Calculations on monoclinic Na2Li2ZnTeO6 (C2, monoclinic) with DFT (r2SCAN) yield an average QTAIM charge of Na of 0.87 e, an average QTAIM charge of Li of 0.90 e, an average QTAIM charge of Zn of 1.34 e, an average QTAIM charge of Te of 3.36 e and an average QTAIM charge of O of -1.37 e.
Calculations on YRh2Ga3 (Cmcm) with DFT (r2SCAN) yield a lightness (L*) of 77, a CIE 1976 a* coordinate of 6, a CIE 1976 b* coordinate of 12 and a chroma (C*ab) of 13.